First-principles data

orthorhombic CrWCN (Pmm2)
functional: r2SCAN
formation enthalpy: -0.23 eV/atom

MnP-type palladium monogermanide, (0 1 0) face, 3.6 Å slab
functional: PBEsol
work function φ: 4.78 eV